DFT results

* a Si dangling bond (backed by three Si) near the interface of SiO2 on Si(001) (model 3), 0.8 Å into the Si from interface 2, total charge 0, reaction: Si• + HF → Si-F + H: HSE06 (remark: one path at one site in one model; the released atom ends up bonded, not free; not checked against measurements) energy of the initial state with respect to the neutral dangling bond plus free HF 0.04 eV, relative energy of the transition state (zero: separated neutral dangling bond and HF gas molecule) 1.14 eV
* a Ge dangling bond (backed by three Ge) near the interface of SiO2 on Ge(001), 1.1 Å into the Ge from interface 2, total charge 0, reaction: Ge• + HF → Ge-F + H: r2SCAN (remark: one path at one site in one model; not checked against measurements) energy of the initial state with respect to the neutral dangling bond plus free HF -0.40 eV, E$_{FS}$ − E(DB⁰) − E(HF, gas) 1.43 eV, ΔE$_{rxn}$ (separated reactants → separated products) 1.50 eV
* Si DB with N_2O backbonding near the Si$_2$N$_2$O/Si(001) interface, 3.4 Å into the amorphous Si2N2O from interface 2, total charge 0, reaction: Si• + HF → Si-F + H: r2SCAN (remark: one path at one site in one model; the released atom ends up bonded, not free; an end point may not be fully relaxed; the reactants have a lower arrangement; not checked against measurements) energy of the initial state with respect to the neutral dangling bond plus free HF 0.14 eV
* near-interface Si dangling bond backed by three Si, HfSiO$_4$ on Si(001), 0.5 Å into the Si from interface 2, the lower (001) face of Si against HfSiO4, total charge 0, reaction: Si• + HF → Si-F + H: r2SCAN (remark: one path at one site in one model; the released atom ends up bonded, not free; not checked against measurements) energy of the initial state with respect to the neutral dangling bond plus free HF -0.41 eV, relative energy of the transition state (zero: separated neutral dangling bond and HF gas molecule) 1.00 eV, E$_{FS}$ − E(DB⁰) − E(HF, gas) -0.69 eV